DFT results

We ran RPBE//rev-vdW-DF2 on Ru(CH₃CH)(ads) → Ru(ads) + CH₃CH(ads) on Ru(0001) (remark: this method puts whole depositions too far uphill) and found that its reaction energy at infinite separation of the adsorbed species is -0.12 eV.